compound; symmetry; method; remark; energy of mixing from TaSe2H and NbSe2H in the R3m structure [meV/atom]
Ta₂NbSe₆H₃; Cm; HISS; doubtful: it includes the strain energy of another functional's geometry; -0.498